First-principles data

compound, symmetry, method, remark, result
C9H6O3W, P21/m, r²SCAN+rVV10, -, me* 2.30 m0
La3Pd2Cu, P21/m, r2SCAN, -, shortest Pd–Cu bond length 2.79 Å; shortest La–Pd bond length 3.01 Å
Ge6Ru7Sc4, #229, r2SCAN, "metallic, and in good metals electrons carry most of the heat", "κe (Wiedemann–Franz, 300 K) 7.7 W/(m K); ratio of bulk to shear moduli (K/G) 2.08; compressional wave velocity 5.90 km/s; transverse sound velocity 3.20 km/s; Debye sound velocity vD 3.57 km/s; Debye temperature 424 K; minimum lattice thermal conductivity 1.1 W/(m K)"
RbAgHfTe3, P21/m, r²SCAN+rVV10, -, formation energy from the elements -0.91 eV per atom
Cs4CaSn3Cl12, Im-3m, r²SCAN+rVV10, -, EFG asymmetry (Sn) 0.00
C28H28Cl2Sn2, #2, r²SCAN+rVV10, -, V/N 10.6 Å³ per atom
C15H14O4, #2, r²SCAN+rVV10 shifted to the HSE06 gap, -, principal index of refraction at λ = 589 nm with vibration direction 37° from c 1.65; index of refraction at 589 nm along a principal axis tilted 31° from b 1.86; n(589 nm) at 42° from the a axis 1.97
In3Zr4, #191, r2SCAN, -, computed energy band gap 0.00 eV